Task: estimate the r²SCAN result for orthorhombic Be<sub>4</sub>TeSe<sub>3</sub> in #38.
Answer: highest Γ-point phonon frequency of the simulation cell 562.2 cm^-1 and excess enthalpy over a mechanical mixture of P42/mnm BeSe and P42/mnm BeTe 30.88 meV/atom

Q: What does SevenNet-0 (machine-learned potential) give for orthorhombic Ba<sub>4</sub>SeTe<sub>3</sub> in #65 (under biaxial strain of -0.8% in the (001) plane)?
A: The average volume per atom is 41.3 A^3/atom.

Task: estimate the PET-MAD-S 1.6 (machine-learned potential) result for tetragonal SrHgIn<sub>2</sub>Ge in #107.
Answer: single-crystal elastic constant C44 11.43 GPa, Hill-averaged Poisson ratio 0.376, longitudinal sound velocity v<sub>l</sub> (polycrystalline) 2.874 km s⁻¹, transverse elastic wave velocity in the polycrystal 1.282 km s⁻¹ and θ<sub>D</sub> from the mean sound velocity 144.9 K

Q: What does EAM (force field) give for MoSi2-type Zr2Pd in I4/mmm (remark: without LO-TO splitting)?
A: The top zone-centre optical mode is 182 cm^-1.

Q: What does GGA-PBEsol give for orthorhombic BeHgZnS<sub>3</sub> in #44 (under biaxial strain of +1.5% in the (100) plane) (remark: doubtful)?
A: The ⟨ε<sub>∞</sub>⟩ is 7.134 and the static refractive index n(0) averaged over directions is 2.671.

Task: estimate the GGA-PBEsol result for trigonal BeZn<sub>5</sub>S<sub>3</sub>Te<sub>3</sub> in #156 (remark: without LO-TO splitting).
Answer: top zone-centre optical mode 571 cm^-1

Task: estimate the r2SCAN+SOC result for tetragonal Al<sub>3</sub>W<sub>2</sub>V in #123 (remark: doubtful).
Answer: density of electronic states g(E) within roughly 0.2 eV on either side of the Fermi level 0.869 states/eV per atom

Task: estimate the PBEsol+DMFT result for trigonal BaTiP<sub>2</sub>S<sub>8</sub> in #147.
Answer: largest long-lived d-shell local moment in the paramagnetic state 0.034 μ_B and largest instantaneous d-electron local moment 1.441 μ_B

Q: What does r²SCAN give for monoclinic Na<sub>2</sub>Li<sub>2</sub>PtO<sub>4</sub> in #12?
A: The volumetric mass density is 5.258 g/cm^3, the average nearest-neighbor distance ⟨d<sub>NN</sub>⟩ is 2.016 Å, the a-axis length is 10.52 Å, the unit cell dimension b is 3.161 Å, the lattice constant c is 7.735 Å and the angle between the a and c axes of the conventional cell is 128.4 deg.

Task: estimate the r²SCAN result for rhombohedral CuSiAsS in #160.
Answer: calculated VBM–CBM gap 0.39 eV

Task: estimate the r²SCAN result for KRb2Cu3P2 in R-3m.
Answer: electron effective mass 0.49 m_e

Task: estimate the HSE result for LaAlPAs in Cm.
Answer: ⟨d<sub>NN</sub>⟩ (La site, 4-fold coordination) 2.969 Å